Simulation summary

compound, symmetry, case, functional, remark, result
ordered Hf0.6Ti0.4SSe, No. 8, "atomically thin sheet, 1 monolayer", BEEF-vdW, doubtful: it includes the strain energy of another functional's geometry, energy of formation -1.31 eV/atom
As2In7P5, No. 119, "In-site Zn (site 2 of 4), sublattice concentration 1/14", PET-MAD-S 1.6+D3(BJ) (machine-learned potential), -, substitution energy 0.53 eV
CdCl6Cs2Sr, No. 225, "neutral Sr-site vacancy, 40 atoms/cell", GGA-PBEsol, -, net spin moment of the cell 1.988 μB; largest spin moment on one atom 0.166 μB
TiNbSi4, C2/m, "(001) surface, 14.3 Å film", HSE, doubtful: it includes the strain energy of another functional's geometry, surface energy 1.68 J/m2